Simulation summary

Q: What does r2SCAN+D4 give for an Ar_i^× center in ZnCd2Hg3S3Te3 (space group Cm) (36-atom supercell, elemental reference states) (remark: doubtful: it includes the strain energy of another functional's geometry)?
A: The defect formation energy is 1.43 eV.

Q: What does DFT-LDA give for a Ta_Mo^× center (site 2 of 2) in TaMo2ReS8 (space group Pmm2) (24-atom supercell, elemental reference states) (remark: doubtful: it includes the strain energy of another functional's geometry)?
A: The defect formation energy is -0.47 eV.

Q: What does DFT-LDA give for a V_S^× center in ordered GeS0.5Te0.5 (space group R3m) (28-atom supercell, elemental reference states) (remark: doubtful: it includes the strain energy of another functional's geometry)?
A: The defect formation energy is 2.71 eV.

Q: What does MACE-MPA-0 (machine-learned potential) give for a V_O^× center (site 2 of 2) in InGa2AlO6 (space group R3) (40-atom supercell, elemental reference states)?
A: The defect formation energy is 5.22 eV.

Task: estimate the SevenNet-l3i5 (machine-learned potential) result for a W_i^× center in W2Mo2Se5Te3 (space group Cm) (24-atom supercell, elemental reference states) (remark: doubtful: it includes the strain energy of another functional's geometry).
Answer: defect formation energy 3.23 eV

Q: What does DFT (PBEsol) give for a V_S^× center (3-fold site) in ScCuS2 (space group P3m1) (36-atom supercell, elemental reference states) (remark: doubtful: it includes the strain energy of another functional's geometry)?
A: The defect formation energy is 3.41 eV.

Q: What does rev-vdW-DF2 give for a neutral As interstitial in CdAs2 (space group I4122) (24-atom cell, As-rich) (remark: doubtful: it includes the strain energy of another functional's geometry)?
A: The defect formation energy is 1.55 eV.

Task: estimate the PET-OMAD-S (machine-learned potential) result for a Si_Ge^× center in Si4GeC3 (space group Cm) (32-atom supercell, elemental reference states).
Answer: defect formation energy -0.27 eV